Calculated properties

crystal & case & theory & remark & result \\
\hline
Mo (110), bare & reaction MoCl5 → MoCl4* + Cl* at a full inhibitor layer of butanethiol (bound by BuSH → C4H9S* + ½ H2; 5.9 per nm²), surface cell area 1.54 nm² & rev-vdW-DF2//r²SCAN+rVV10 & not checked against measurements; the inhibitors move aside, over an unknown barrier; the top may be a constrained point on the way into the layer & transition-state energy (relative to the separated reactants) 0.75 eV \\
a-SiO₂ (4.1 OH/nm²) & reaction O-H* + SiH3(NiPr2) → O-SiH2(NiPr2)* + H2 (SiH3(NiPr2) = (diisopropylamino)silane), surface cell area 1.45 nm² & optB88-vdW//r²SCAN+rVV10 & r2SCAN+rVV10 missed its lab check on barriers; one patch of a glass that a learned potential made; the slab has a lower form & transition-state energy (relative to the separated reactants) 0.16 eV \\
amorphous HfO2 with 6.7 OH per nm² & reaction HfCl4 → HfCl3* + Cl* at a full inhibitor layer of trimethoxy(phenyl)silane (bound by SiPh(OMe)3 + H* → SiC8H11O2* + CH4O; 2.5 per nm²), 1.19 nm² cell & r²SCAN+rVV10 & not checked against measurements; an unconfirmed saddle; one patch of a glass that a learned potential made & transition-state energy (relative to the separated reactants) 0.94 eV; activation barrier (from the adsorbed state) 1.93 eV; shift of the transition-state energy by the inhibitor (inhibited less uninhibited surface, each at its best site) 3.21 eV \\
amorphous HfSiO4 & reaction Hf-O + HCl → Hf-Cl + H-O of one molecule with one Hf-O bond, at one 2.16 Å bond picked as typical, with the attacked Hf bonded to 7 O, and the leaving O to 1 Si and 2 Hf at angles of 91° and 137° to the bond & r²SCAN on r²SCAN+rVV10 geometries & barely checked against measurements; a learned potential made the glass; probably about 0.2 eV too low, to judge by coupled cluster on molecules; the search is unsure in glasses with a metal; the attacked bond doesn't fully break & transition-state energy (relative to the free gas and the empty glass) 0.75 eV; activation barrier (from the molecule's lowest state beside the bond) 0.43 eV \\
a-Ta₂O₅ (4.7 OH/nm²) & reaction O-H* + Hf(MeCp)2Me(OMe) → O-Hf(MeCp)2(OMe)* + CH4 (Hf(MeCp)2Me(OMe) = methoxo(methyl)bis(methylcyclopentadienyl)hafnium), surface cell area 1.27 nm² & rev-vdW-DF2//r²SCAN+rVV10 & r2SCAN+rVV10 missed its lab check on barriers; one patch of a glass that a learned potential made; the slab has a lower form & transition-state energy (relative to the separated reactants) -1.12 eV \\
amorphous Si3N4 with 4.3 NH2 and 4.3 NH per nm² & reaction Ru(PhEt)(Et-chd) → Ru(PhEt)* + Et-chd (Ru(PhEt)(Et-chd) = (1-ethyl-1,4-cyclohexadiene)(ethylbenzene)ruthenium) at a full inhibitor layer of acetic acid (bound by AcOH + NH2* → C2H3O2* + NH3; 4.3 per nm²), less one molecule per cell,, 1.16 nm² cell & r²SCAN+rVV10 & not checked against measurements; from a constrained structure, not a true saddle; its edge-sharing tetrahedra may be unusually reactive; one patch of a glass that a learned potential made; the slab has a lower form & transition-state energy (relative to the separated reactants) 0.93 eV; shift of the transition-state energy by the inhibitor (inhibited less uninhibited surface, each at its best site) -0.16 eV \\
W (110), bare & reaction Ta(NMe2)5 → Ta(NMe2)4* + NMe2* (Ta(NMe2)5 = pentakis(dimethylamido)tantalum) at a full inhibitor layer of butanethiol (bound by BuSH → C4H9* + S* + ½ H2; 2.7 per nm²), less one molecule per cell,, surface cell area 1.48 nm² & rev-vdW-DF2//r²SCAN+rVV10 & not checked against measurements; from a constrained structure, not a true saddle; the inhibitors move aside, over an unknown barrier & transition-state energy (relative to the separated reactants) 0.14 eV; activation barrier (from the adsorbed state) 1.23 eV; shift of the transition-state energy by the inhibitor (inhibited less uninhibited surface, each at its best site) 2.18 eV \\
amorphous Al₂O₃ surface with 7.2 F atoms per nm² & reaction F* + MoOCl4 → MoOFCl4* (bound by one of its O in the place of that F), surface cell area 1.11 nm² & rev-vdW-DF2//r²SCAN+rVV10 & r2SCAN+rVV10 missed its lab check on barriers; one patch of a glass that a learned potential made; the slab has a lower form & transition-state energy (relative to the separated reactants) -0.01 eV \\
Ru (0001), bare & reaction Hf(MeCp)2Me(OMe) → C14H19HfO* + H* (by C-H scission; Hf(MeCp)2Me(OMe) = methoxo(methyl)bis(methylcyclopentadienyl)hafnium) at a full inhibitor layer of aniline (bound by aniline → C6H6N* + ½ H2; 1.9 per nm²), less one molecule per cell,, surface cell area 1.57 nm² & r²SCAN+rVV10 & not checked against measurements; an unconfirmed saddle; other bonds change too & transition-state energy (relative to the separated reactants) -1.70 eV; activation barrier (from the adsorbed state) 0.05 eV; shift of the transition-state energy by the inhibitor (inhibited less uninhibited surface, each at its best site) 0.63 eV \\
ZrO₂ in non-crystalline form & reaction Zr-O + NH3 → Zr-NH2 + H-O of one molecule with one Zr-O bond, for one representative 2.02 Å Zr–O bond, attacked Zr coordinated by 7 O, leaving O by 3 Zr, at 107° and 145° to the breaking bond & rev-vdW-DF2 on r²SCAN+rVV10 geometries & barely checked against measurements; a learned potential made the glass; other bonds change too; probably about 0.2 eV too low, to judge by coupled cluster on molecules; the search is unsure in glasses with a metal; the attacked bond doesn't fully break & transition-state energy (relative to the free gas and the empty glass) 3.03 eV \\
a-MoO₃ surface (4.1 OH nm⁻²) representing the native oxide of molybdenum & reaction Hf(NMe2)4 → Hf(NMe2)3* + NMe2* (Hf(NMe2)4 = tetrakis(dimethylamido)hafnium), surface cell area 1.46 nm² & rev-vdW-DF2//r²SCAN+rVV10 & r2SCAN+rVV10 missed its lab check on barriers; from a constrained structure, not a true saddle; one patch of a glass that a learned potential made & transition-state energy (relative to the separated reactants) -1.07 eV \\
Cu (111), bare & reaction TaCl5 → TaCl4* + Cl* at a full inhibitor layer of aniline (bound by aniline → C6H6N* + ½ H2; 5.4 per nm²), less one molecule per cell,, surface cell area 1.48 nm² & optB88-vdW//r²SCAN+rVV10 & not checked against measurements; from a constrained structure, not a true saddle; the top may be a constrained point on the way into the layer & transition-state energy (relative to the separated reactants) 1.74 eV; activation barrier (from the adsorbed state) 2.37 eV; shift of the transition-state energy by the inhibitor (inhibited less uninhibited surface, each at its best site) 2.51 eV \\